| crystal | space group | system | theory | E_surf [J m-2] |
|---|---|---|---|---|
| SrIrIn2 | Cmcm | (001) surface, 8.0 Å film | DFT (PBEsol) | 1.0 |
| (001)-oriented SrMgZn surface | P4/nmm | 8.0 Å thick film | MACE-MPA-0 (machine-learned potential) | 0.3 |